Simulation summary

DFT (r2SCAN) run on TiTaRhIr (I-4m2, no. 119), Mössbauer hyperfine parameters of 193Ir finished: QS(Ir) = -0.31 mm/s, main component V_zz of the EFG tensor at Ir = -1.98 ×10²¹ V/m², asymmetry parameter η of the Ir EFG tensor = 0.00
r2SCAN+rVV10 run on Ac2IrBr (R-3m, no. 166), Mössbauer hyperfine parameters of 193Ir finished: QS(Ir) = -1.83 mm/s, main component V_zz of the EFG tensor at Ir = -11.9 ×10²¹ V/m², asymmetry parameter η of the Ir EFG tensor = 0.00
DFT (r2SCAN) run on Ir2Pt (I4/mmm, no. 139), Mössbauer hyperfine parameters of 193Ir finished: QS(Ir) = -0.22 mm/s, main component V_zz of the EFG tensor at Ir = -1.40 ×10²¹ V/m², asymmetry parameter η of the Ir EFG tensor = 0.00
DFT (r2SCAN) run on BaCaAu (P2_1/c, no. 14), Mössbauer hyperfine parameters of 197Au finished: QS(Au) = -0.97 mm/s, main component V_zz of the EFG tensor at Au = -9.12 ×10²¹ V/m², asymmetry parameter η of the Au EFG tensor = 0.16
DFT (r2SCAN) run on Y4IrAl (F-43m, no. 216), Mössbauer hyperfine parameters of 193Ir finished: QS(Ir) = 4.32 mm/s, main component V_zz of the EFG tensor at Ir = 28.0 ×10²¹ V/m², asymmetry parameter η of the Ir EFG tensor = 0.00
DFT (r2SCAN) run on La2Ni4AuSn3 (P-4m2, no. 115), Mössbauer hyperfine parameters of 197Au finished: QS(Au) = 1.66 mm/s, main component V_zz of the EFG tensor at Au = 15.6 ×10²¹ V/m², asymmetry parameter η of the Au EFG tensor = 0.00
DFT (r2SCAN) run on Ba5NiAu (C2/c), 197Au Mössbauer spectrum finished: QS(Au) = -3.30 mm/s, main component V_zz of the EFG tensor at Au = -31.0 ×10²¹ V/m², asymmetry parameter η of the Au EFG tensor = 0.17
r2SCAN+rVV10 run on MnIrBr6 (P-31m, no. 162), Mössbauer hyperfine parameters of 193Ir finished: QS(Ir) = -1.06 mm/s, main component V_zz of the EFG tensor at Ir = -6.87 ×10²¹ V/m², asymmetry parameter η of the Ir EFG tensor = 0.00
DFT (r2SCAN) run on Hf3NiIr2Ga2Al (Amm2), 193Ir Mössbauer spectrum finished: QS(Ir) = 6.65 mm/s, main component V_zz of the EFG tensor at Ir = 42.8 ×10²¹ V/m², asymmetry parameter η of the Ir EFG tensor = 0.20
DFT (r2SCAN) run on CuAuSe4 (P2/c), 197Au Mössbauer spectrum finished: QS(Au) = 2.42 mm/s, main component V_zz of the EFG tensor at Au = 22.2 ×10²¹ V/m², asymmetry parameter η of the Au EFG tensor = 0.40
DFT (r2SCAN) run on BaIrGe (P2_13, no. 198), Mössbauer hyperfine parameters of 193Ir finished: QS(Ir) = 3.99 mm/s, main component V_zz of the EFG tensor at Ir = 25.9 ×10²¹ V/m², asymmetry parameter η of the Ir EFG tensor = 0.00
DFT (r2SCAN) run on La3Cu3Au (Imm2, no. 44), Mössbauer hyperfine parameters of 197Au finished: QS(Au) = 3.25 mm/s, main component V_zz of the EFG tensor at Au = 29.8 ×10²¹ V/m², asymmetry parameter η of the Au EFG tensor = 0.40
DFT (r2SCAN) run on Y2Pd4AuGe3 (P-4m2, no. 115), Mössbauer hyperfine parameters of 197Au finished: QS(Au) = -0.94 mm/s, main component V_zz of the EFG tensor at Au = -8.90 ×10²¹ V/m², asymmetry parameter η of the Au EFG tensor = 0.00
DFT (r2SCAN) run on double perovskite Pr2MgIrO6, Mössbauer hyperfine parameters of 193Ir finished: QS(Ir) = -4.44 mm/s, main component V_zz of the EFG tensor at Ir = -28.7 ×10²¹ V/m², asymmetry parameter η of the Ir EFG tensor = 0.15
DFT (r2SCAN) run on KAg2IrF8 (P2/m), 193Ir Mössbauer spectrum finished: QS(Ir) = -4.95 mm/s, main component V_zz of the EFG tensor at Ir = -32.0 ×10²¹ V/m², asymmetry parameter η of the Ir EFG tensor = 0.11
DFT (r2SCAN) run on Pd7AuTe2 (I4/mmm, no. 139), Mössbauer hyperfine parameters of 197Au finished: QS(Au) = 0.17 mm/s, main component V_zz of the EFG tensor at Au = 1.57 ×10²¹ V/m², asymmetry parameter η of the Au EFG tensor = 0.00
DFT (r2SCAN) run on Fr5IrO6 (C2/m), 193Ir Mössbauer spectrum finished: QS(Ir) = -1.50 mm/s, main component V_zz of the EFG tensor at Ir = -9.09 ×10²¹ V/m², asymmetry parameter η of the Ir EFG tensor = 0.67
r2SCAN+rVV10 run on Rb4CuAuP2 (C2/m, no. 12), Mössbauer hyperfine parameters of 197Au finished: QS(Au) = -6.34 mm/s, main component V_zz of the EFG tensor at Au = -59.7 ×10²¹ V/m², asymmetry parameter η of the Au EFG tensor = 0.04
DFT (r2SCAN) run on Ca2Cu2Au (C2/m), 197Au Mössbauer spectrum finished: QS(Au) = 1.29 mm/s, main component V_zz of the EFG tensor at Au = 11.6 ×10²¹ V/m², asymmetry parameter η of the Au EFG tensor = 0.53
DFT (r2SCAN) run on Zr3Ir2PdAl3 (P-62m, no. 189), Mössbauer hyperfine parameters of 193Ir finished: QS(Ir) = 6.89 mm/s, main component V_zz of the EFG tensor at Ir = 44.7 ×10²¹ V/m², asymmetry parameter η of the Ir EFG tensor = 0.00
DFT (r2SCAN) run on CaAu2Ga2 (I4/mmm, no. 139), Mössbauer hyperfine parameters of 197Au finished: QS(Au) = 0.15 mm/s
DFT (r2SCAN) run on ScMgAu2Zn2 (P-3m1, no. 164), Mössbauer hyperfine parameters of 197Au finished: QS(Au) = 3.12 mm/s, main component V_zz of the EFG tensor at Au = 29.4 ×10²¹ V/m², asymmetry parameter η of the Au EFG tensor = 0.00
DFT (r2SCAN) run on Sr2AuO3 (Immm, no. 71), Mössbauer hyperfine parameters of 197Au finished: QS(Au) = 4.22 mm/s, main component V_zz of the EFG tensor at Au = 39.4 ×10²¹ V/m², asymmetry parameter η of the Au EFG tensor = 0.25
DFT (r2SCAN) run on Y3RhIr2In3 (P-62m), 193Ir Mössbauer spectrum finished: QS(Ir) = 4.36 mm/s, main component V_zz of the EFG tensor at Ir = 28.3 ×10²¹ V/m², asymmetry parameter η of the Ir EFG tensor = 0.00
DFT (r2SCAN) run on Pr6Fe13Au (I4/mcm), 197Au Mössbauer spectrum finished: QS(Au) = 2.55 mm/s, main component V_zz of the EFG tensor at Au = 24.0 ×10²¹ V/m², asymmetry parameter η of the Au EFG tensor = 0.00
DFT (r2SCAN) run on MgIrGa (P-6m2, no. 187), Mössbauer hyperfine parameters of 193Ir finished: QS(Ir) = -1.52 mm/s, main component V_zz of the EFG tensor at Ir = -9.83 ×10²¹ V/m², asymmetry parameter η of the Ir EFG tensor = 0.00
DFT (r2SCAN) run on LaAuZn2Ge (I4mm, no. 107), Mössbauer hyperfine parameters of 197Au finished: QS(Au) = -0.85 mm/s, main component V_zz of the EFG tensor at Au = -7.98 ×10²¹ V/m², asymmetry parameter η of the Au EFG tensor = 0.00
DFT (r2SCAN) run on SrRhIrGe2 (P4/nmm, no. 129), Mössbauer hyperfine parameters of 193Ir finished: QS(Ir) = -1.60 mm/s, main component V_zz of the EFG tensor at Ir = -10.3 ×10²¹ V/m², asymmetry parameter η of the Ir EFG tensor = 0.00
DFT (r2SCAN) run on AcIrAsO (P4/nmm, no. 129), Mössbauer hyperfine parameters of 193Ir finished: QS(Ir) = -0.16 mm/s, main component V_zz of the EFG tensor at Ir = -1.06 ×10²¹ V/m², asymmetry parameter η of the Ir EFG tensor = 0.00
DFT (r2SCAN) run on Hf4Ru3Ir (I4/mmm, no. 139), Mössbauer hyperfine parameters of 193Ir finished: QS(Ir) = -0.19 mm/s, main component V_zz of the EFG tensor at Ir = -1.24 ×10²¹ V/m², asymmetry parameter η of the Ir EFG tensor = 0.00
DFT (r2SCAN) run on Mg5IrAg (P4/mmm, no. 123), Mössbauer hyperfine parameters of 193Ir finished: QS(Ir) = -0.03 mm/s
DFT (r2SCAN) run on La5Au2Si2 (Cmce, no. 64), Mössbauer hyperfine parameters of 197Au finished: QS(Au) = 0.61 mm/s, main component V_zz of the EFG tensor at Au = 5.60 ×10²¹ V/m², asymmetry parameter η of the Au EFG tensor = 0.35